Simulation summary

| Formula | Space group | System | Functional | Remark | Substitution energy [eV] |
|---|---|---|---|---|---|
| AlB2-type scandium diboride | - | Sb_Sc, 1 in 8 | DFT-LDA | doubtful: it includes the strain energy of another functional's geometry | 5.20 |
| orthorhombic In2GaP3 | Pmn21 | Ge_Ga, 1 in 4 | DFT (PBEsol) | doubtful | 1.23 |
| orthorhombic CdHgSTe | I212121 | Ga_Hg, 1 in 8 | DFT (PBEsol) | - | -0.18 |
| rhombohedral InGeTe | R-3m | Sn_In, 1 in 8 | rVV10 | - | 0.57 |
| orthorhombic Ba2Rh3PdSb4 | C222 | As_Sb (site 2 of 3), 1 in 12 | r2SCAN+D3(BJ)-ATM | doubtful: it includes the strain energy of another functional's geometry | 0.05 |
| triclinic Sc3Te2S2 | P-1 | P_S, 1 in 10 | DFT (PBEsol) | - | 1.20 |
| hexagonal La2PtPdP2 | P-6m2 | Se_P (next to 3 Pd), 1 in 8 | hybrid DFT (HSE06) | - | -0.13 |
| MnAlSi | P4/nmm | In substituting for Al, 1 in 8 | DFT (PBEsol) | - | 0.97 |